Simulation summary

Formula & Symmetry & Functional & Result \\
\hline
tetragonal MoPt₇ & I4/mmm & r2SCAN & shortest Mo–Pt distance 2.74 angstrom; Pt–Pt nearest-neighbor distance 2.74 angstrom \\
KLiPuBr6 & P-31c & r²SCAN+rVV10 & shortest Li–Br distance 2.73 angstrom; shortest Pu–Br distance 2.76 angstrom; shortest K–Br distance 3.21 angstrom \\
orthorhombic Th₂AmAs₃ & Immm & r²SCAN+rVV10 & shortest Th–As distance 2.99 angstrom; shortest Am–As distance 3.00 angstrom \\
hexagonal MgAg₂In & P6₃/mmc & r2SCAN & Ag–Ag nearest-neighbor distance 2.75 angstrom; shortest Mg–Ag distance 2.78 angstrom; shortest Ag–In distance 2.81 angstrom \\
tetragonal CaLa₃Ag₄ & P4/mmm & r2SCAN & shortest Ca–Ag distance 3.27 angstrom; shortest La–Ag distance 3.27 angstrom \\
orthorhombic Ti₃TaZn₂ & Pmmm & r2SCAN & shortest Ti–Zn distance 2.74 angstrom; shortest Ti–Ta distance 2.81 angstrom \\
trigonal Na₂PaBr₆ & P3̄1c & r²SCAN+rVV10 & shortest Pa–Br distance 2.81 angstrom; shortest Na–Br distance 2.94 angstrom \\
TiV2PtN & P4/mmm & r2SCAN & shortest V–N distance 1.97 angstrom; shortest Ti–N distance 2.06 angstrom; shortest Ti–Pt distance 2.78 angstrom \\